- clean Mo(110) surface, surface Mo atom (bonded to 10 Mo, and to N and Si of the adsorbate; 0.1 Å above the adsorbate-free surface's top heavy atom) beside reacted SiH3(NEt2) (split into C4H11NSi (on Mo) and 2 × H (on Mo)), coverage = 0.89/nm2: RPBE ΔSCF on r²SCAN+rVV10 geometries (remark: its lab check passed, but had no case like this; other products may be lower) Mo 3d5/2 core-level binding energy relative to E$_F$ (calibrated against one experimental peak) 227.86 eV, ΔBE(Mo 3d5/2) vs. the substrate peak -0.03 eV
- bare Al(111), Mo atom (in F4Mo; bonded to 4 F, and to Al of the surface) of reacted MoF6 (split into F4Mo (on Al) and 2 × F (on Al)), coverage 0.91 per nm²: PBEsol ΔSCF on r²SCAN+rVV10 geometries (remark: its lab check passed, but had no case like this; its calibration, in a metal, may not carry over; other products may be lower; less sure for a transition metal in a compound) Mo 3d5/2 core-level binding energy relative to E$_F$ (calibrated against one experimental peak) 228.40 eV
- adsorbate-free wurtzite-type ZnO(10$\bar{1}$0), Mo atom (bonded to 2 O and 2 Cl, and to O of the surface) of intact adsorbed MoO2Cl2, coverage = 0.75/nm2: PBEsol ΔSCF on r²SCAN+rVV10 geometries (remark: its lab check passed, but had no case like this; partly dissociated, with a bond stretched by over 18%; its calibration, in a metal, may not carry over; at best metastable, as a reacted form is lower; less sure, as electrons probably drifted into a level that the hole pulls down; functionals disagree widely; less sure for a transition metal in a compound) binding energy E$_b$ of the molybdenum 3d5/2 level with respect to the vacuum level of the surface without adsorbates (calibrated to one measured line) 237.03 eV
- α-cristobalite SiO2(101) with 4.9 single silanols per nm², Mo atom (in a molecule with no bond to the surface; bonded to 4 N) of intact adsorbed Mo(NtBu)2(NMe2)2, coverage 0.61 per nm²: r²SCAN ΔSCF on r²SCAN+rVV10 geometries (remark: its lab check passed, but had no case like this; its calibration, in a metal, may not carry over; less sure for a transition metal in a compound) binding energy E$_b$ of the molybdenum 3d5/2 level with respect to the vacuum level of the surface without adsorbates (calibrated to one measured line) 236.04 eV
- bare Rh(111), Mo atom (bonded to O and 4 Cl, and to Rh of the surface) of intact adsorbed MoOCl4, coverage 1.01 per nm²: RPBE ΔSCF on r²SCAN+rVV10 geometries (remark: its lab check passed, but had no case like this; its calibration, in a metal, may not carry over; at best metastable, as a reacted form is lower; less sure for a transition metal in a compound) Mo 3d5/2 core-level binding energy relative to E$_F$ (calibrated against one experimental peak) 229.03 eV
- bare Pd(111), Mo atom (bonded to 2 O and 2 Cl, and to Pd of the surface) of intact adsorbed MoO2Cl2, coverage 0.95 per nm²: r²SCAN ΔSCF on r²SCAN+rVV10 geometries (remark: its lab check passed, but had no case like this; its calibration, in a metal, may not carry over; at best metastable, as a reacted form is lower; less sure for a transition metal in a compound) Mo 3d5/2 core-level binding energy relative to E$_F$ (calibrated against one experimental peak) 229.87 eV